Calculated properties

r2SCAN gives a (110)-oriented Ge2N2O surface [Cmc2_1, no. 36] (14.8 Å film) a conduction band minimum below the vacuum level of 4.23 eV.
LDA gives a (11-20)-oriented GaInSbAs surface [R3m, no. 160] (6.5 Å film) a conduction band minimum below the vacuum level of 4.81 eV.
PBE+D3(BJ) predicts that a 2D form of W2S3Se [Pm, no. 6] (1 layer) (remark: doubtful) has a conduction band minimum below the vacuum level of 3.46 eV.
HSE06@PBE predicts that a slab cut parallel to the (110) plane of BP (about 8 Å thick, with As for the outermost P) has a conduction band minimum below the vacuum level of 4.39 eV.
PBE gives a slab cut parallel to the (110) plane of AlAs (about 12 Å thick, with P for the outermost As) a conduction band minimum below the vacuum level of 4.35 eV.
HSEsol predicts that a sheet of Cd2SbPS6 [Cm] (1 layer) (remark: doubtful) has a conduction band minimum below the vacuum level of 4.39 eV.
PBEsol predicts that a (11-20)-oriented Sn2SiGe3 surface [P3m1, no. 156] (4.2 Å film, hydrogen-capped) has a conduction band minimum below the vacuum level of 3.23 eV.
PBE+D3(BJ) gives the (11-20) surface of Mg2Zn3S5 [R3m] (7.7 Å film) a conduction band minimum below the vacuum level of 3.30 eV.